Computed values

1. 4H-SiC, (0001) in-plane biaxial strain of -0.75%: DFT (PBEsol) computed E_g^dir 3.212 eV; vs expt.: unstrained SiC (cubic, F-43m): smallest direct gap = 6.0 eV (300 K)